First-principles data

orthorhombic Hg$_{2}$MgSSe$_{2}$(010) surface [Cmc2$_{1}$, no. 36], 7.3 Å slab
functional: HLE16
electron affinity: 5.24 eV

tetragonal PdZn$_{3}$ intermetallic [I4/mmm, no. 139]
functional: PET-OMat-S (machine-learned potential)
volume: 14.5 Å³ per atom

rhombohedral Al$_{3}$In$_{2}$P$_{4}$Sb [R3m, no. 160]
functional: PBEsol
mean electron mass: 0.12 electron masses

tetragonal potassium yttrium telluride KYTe$_{4}$ [P4/nbm, no. 125]
functional: r2SCAN
energy of formation: -1.11 eV per atom

hexagonal lanthanum scandium oxide [P-6m2, no. 187]
functional: TPSS
mean electron mass: 0.53 electron masses

V5Co [Cmmm], (010) surface, 18.3 Å film
functional: PBEsol
surface energy: 3.20 J/m²

orthorhombic copper bismuth hafnium sulfide CuBiHfS$_{4}$ [Imma, no. 74], substitutional tantalum on the hafnium site ($\mathrm{Ta_{Hf}}$), 1 in every 4 substituted
functional: r2SCAN+D3(BJ)-ATM
substitution energy: 2.30 eV

trigonal Ta$_{4}$SbS$_{7}$ [P-3m1, no. 164], distant dopant pair
functional: rVV10
density of states within about 0.4 eV of the Fermi level: 0.691 states/eV per atom
interaction energy of the pair (negative for attraction): 0.085 eV

MgYPd [Pnma], (001) surface, 12.8 Å film
functional: HSE06
density of states within about 0.2 eV of the Fermi level: 0.631 states/eV per atom

orthorhombic scandium niobium cobalt antimonide ScNbCo$_{2}$Sb$_{2}$(110) surface [Pmn2$_{1}$, no. 31], 11.3 Å slab
functional: r2SCAN
ionization potential: 3.91 eV

Co2Ni3Al2 [C2/m], (001) surface, 11.2 Å film
functional: PBEsol
work function: 4.29 eV

Ni4Zn, (110) film, about 12 Å thick ({210} on the underlying cubic axes), with Cu for the outermost Ni
functional: r2SCAN
calculated band gap: 0.00 eV

orthorhombic Nb$_{2}$VRu$_{6}$Zn$_{3}$ intermetallic [Immm, no. 71]
functional: HSE03
calculated band gap: 0.00 eV

monoclinic barium tungsten oxide BaW$_{2}$O$_{6}$ [C2/m, no. 12]
functional: LDA
remark: doubtful: it includes the strain energy of another functional's geometry
energy of formation: -2.66 eV per atom

rhombohedral ordered CoSe$_{0.75}$S$_{1.25}$ [R3, no. 146]
functional: SevenNet-0 (machine-learned potential)
shear modulus (Hill average): 49.93 GPa
Young's modulus (Hill average): 129.8 GPa
highest zone-centre vibration of the computed cell: 307.3 cm⁻¹
energy of mixing from CoS2 and CoSe2 in the Pa-3 structure: 21.12 meV/atom
Poisson's ratio (Hill average): 0.300
longitudinal speed of sound in a polycrystal: 5.437 km/s

trigonal magnesium palladium antimonide Mg$_{2}$Pd$_{3}$Sb(10-10) surface [P-3m1, no. 164], 3.9 Å slab
functional: LDA
work function: 3.94 eV